AcFe2RhO6(O2) (P2/m)
functional: r²SCAN+U
Fe spin moment magnitude (with SOC): 3.68 μ_B
Rh spin moment magnitude (with SOC): 0.52 μ_B